Calculated properties

Formula; Space group; System; Functional; Hole effective mass (harmonic mean over directions) [m0]
KRhSe2; R-3m; -2% uniaxial strain along [0001]; mBJ; 1.397